Formula & Symmetry & Case & Method & Remark & Result \\
\hline
NbMo3S7Se & Pm & - & optB86b-vdW & doubtful & density of states N(E) averaged over approximately EF ± 0.4 eV 0.280 states/eV per atom \\
Mn5PtC2 & Immm & - & r2SCAN & - & density of states N(E) averaged over approximately EF ± 0.4 eV 0.578 states/eV per atom; spin polarization near the Fermi level -17.71 %; largest atomic spin magnetic moment 3.618 Bohr magnetons \\
LaPt4Al3 & R-3m & - & HSE06 & - & density of states N(E) averaged over approximately EF ± 0.4 eV 0.243 states/eV per atom \\
In5P4As & C2/m & neutral In vacancy (V_In) (site 1 of 3), 30-atom supercell & mBEEF & - & density of states N(E) averaged over approximately EF ± 0.4 eV 0.509 states/eV per atom \\
NbW3MoC5 & P3m1 & neutral Mo vacancy (V_Mo), 40-atom supercell & HSE06 & - & density of states N(E) averaged over approximately EF ± 0.4 eV 0.213 states/eV per atom \\
In5Se8 & I-4m2 & - & vdW-DF3-opt2 & - & density of states N(E) averaged over approximately EF ± 0.4 eV 0.572 states/eV per atom \\
CaPdNi3B & P6/mmm & - & HISS & - & density of states N(E) averaged over approximately EF ± 0.4 eV 0.248 states/eV per atom \\
Sc4AgCu & P4/mmm & Au at the Cu position (Au_Cu), site fraction 1/4 & HSEsol & - & density of states N(E) averaged over approximately EF ± 0.4 eV 0.726 states/eV per atom; spin polarization near the Fermi level 7.88 %; net μ_spin per cell 10.57 Bohr magnetons; largest atomic spin magnetic moment 0.478 Bohr magnetons \\
Ta3IrRh2 & P4/mmm & neutral Ta vacancy (next to 4 Ir, 4 Rh and 4 Ta), 24-atom cell & PBEsol & - & density of states N(E) averaged over approximately EF ± 0.4 eV 0.740 states/eV per atom \\
TaNb2MoC2 & P3m1 & Si substituting for C (next to 6 Nb), 1 in 8 & HSE06 & - & density of states N(E) averaged over approximately EF ± 0.4 eV 0.305 states/eV per atom \\
NbTi2Si2C5 & P3m1 & neutral C-on-Si antisite (C_Si) (site 1 of 2), 30-atom supercell & PBEsol & - & density of states N(E) averaged over approximately EF ± 0.4 eV 0.292 states/eV per atom \\
Ru2NiCuAl2 & P4mm & neutral Ni vacancy (V_Ni), 24-atom supercell & HSE06 & - & density of states N(E) averaged over approximately EF ± 0.4 eV 0.630 states/eV per atom \\